DFT results

Crystal  System  Functional  Result
the transition state of the gas-phase ligand exchange PtH(CH3)2Cp + AlH3 → PtH2(CH3)Cp + AlH2(CH3)  singlet path, step 1 of 2  ωB97X-D3(BJ)  length of the Pt–C bond that is cleaved in the reaction 2.11 Å; Pt-C Mayer bond order (bond broken by the reaction) 0.74; length of the Al–H bond that is cleaved in the reaction 1.60 Å; Al-H Mayer bond order (bond broken by the reaction) 0.81; Pt–H distance (bond formed in the reaction) 2.40 Å; Mayer bond order (MBO) of the Pt–H bond created during the reaction 0.11
transition state of the gas-phase protolysis Pt(CH3)2CpCl + HCl → Pt(CH3)CpCl2 + CH4  S = 0 pathway, step 2 of 2  ωB97X-D3(BJ)  length of the Pt–C bond that is cleaved in the reaction 2.79 Å; Pt-C Mayer bond order (bond broken by the reaction) 0.24; length of the H–Cl bond that is cleaved in the reaction 2.47 Å; H-Cl Mayer bond order (bond broken by the reaction) 0.06; Pt–Cl distance (bond formed in the reaction) 3.26 Å; Mayer bond order (MBO) of the Pt–Cl bond created during the reaction 0.29